First-principles data

formula & symmetry & system & functional & surface energy [J/m2] \\
\hline
Ag16BiGa7B8S32 & I-4 & (102)-oriented surface & r2SCAN & 0.4 \\
Ca2Fe2Ni15 & R-3m & (01-12)-oriented surface & r2SCAN & 1.9 \\
NdCu9Sn4 & I4/mcm & (101)-oriented surface & r2SCAN & 1.1 \\
wolframite InNbO4 & - & (010)-oriented surface & r2SCAN & 0.9 \\